Computed values

## wurtzite AlN with 16.7% In and 16.7% Gd on the cation sublattice, cell and ions relaxed to zero stress, single Al32In8Gd8N48 SQS cell
r2SCAN+rVV10 results
remark: not checked against measurements
a-axis length: 3.294 Å
cell parameter c: 5.232 Å